## In₄SiS₄ (Cc), +2% strain applied along the [010] axis
SevenNet-l3i5 (machine-learned potential) results
E_strained − E_unstrained: 0.351 meV atom⁻¹
axial stress under uniaxial loading (tensile positive): 0.199 GPa